Calculated properties

Task: estimate the PBE+U result for Ba3Sr2Mn5O14 in P-3m1.
Answer: maximum atom-resolved spin moment 3.580 μB

Task: estimate the PBE result for MgZn4S4Se in R3m (uniaxial [0001] strain of +3%).
Answer: mean transverse strain ε_trans -0.689 %

Task: estimate the SevenNet-0 (machine-learned potential) result for SrFe2Bi2 in I4/mmm.
Answer: volume 24.1 Å^3/atom

Task: estimate the PET-OMAD-S (machine-learned potential) result for GaAlB2N4 in R3m.
Answer: E_form -0.84 eV/atom